Computed values

* bare (100)-oriented germanium surface with asymmetric dimers in a primitive (2×2) pattern, surface Ge atom (bonded to 3 Ge, and to C of the adsorbate; 0.6 Å below the adsorbate-free surface's top heavy atom; one of 2 alike) beside intact adsorbed Ru(EtCp)2, adsorbate coverage of 0.78 per nm²: r²SCAN ΔSCF on r²SCAN+rVV10 geometries (remark: its lab check passed, but had no case like this; partly dissociated, with a bond stretched by over 18%; a 3p hole stands in for the 3d one) BE(Ge 3d5/2) relative to E_vac of the surface prior to adsorption (single-line experimental calibration) 33.78 eV, XPS chemical shift of Ge 3d5/2 from the substrate component -0.02 eV, initial-state contribution to the Ge 3d5/2 core-level shift relative to the substrate peak 0.00 eV, core-hole screening contribution to the Ge 3d5/2 BE shift relative to the substrate signal -0.02 eV
* clean Mo(110) surface, Ge atom (bonded to 4 Mo of the surface) of reacted GeCl4 (split into Ge (on Mo) and 4 × Cl (on Mo)), adsorbate coverage of 0.89 per nm²: PBEsol ΔSCF on r²SCAN+rVV10 geometries (remark: its lab check passed, but had no case like this; a 3p hole stands in for the 3d one; other products may be lower) Ge 3d5/2 binding energy (referenced to the Fermi level, calibrated to one measured line) 28.08 eV